Computed values

hexagonal Ti$_{5}$Sc [P$\bar{6}$2m] by vdW-DF-cx (remark: doubtful: it includes the strain energy of another functional's geometry) -> E$_{form}$ 0.0 eV per atom